When the reaction Mo(MeCp)(CO)2(NO) → Mo(MeCp)(CO)2* + NO* (Mo(MeCp)(CO)2(NO) = dicarbonyl(methylcyclopentadienyl)(nitrosyl)molybdenum) on clean Cu(111) surface (at a gas pressure of 10 Pa, in a 0.88 nm² simulation cell) is calculated with transition-state theory on optB88-vdW//r²SCAN+rVV10 (remark: r2SCAN+rVV10 missed its lab check on sticking probabilities; a structure isn't fully relaxed; the product can fall back, so it assumes a further step that takes 1 s), the log10 of the net rate per site in s⁻¹ at 150 °C, for this reaction in the absence of competing ones is -5.9, the log10 of the net rate per site in s⁻¹ at 250 °C, for this reaction in the absence of competing ones is -7.5, the log10 of the net rate per site in s⁻¹ at 350 °C, for this reaction in the absence of competing ones is -8.7 and the log10 of the net rate per site in s⁻¹ at 450 °C, for this reaction in the absence of competing ones is -9.4.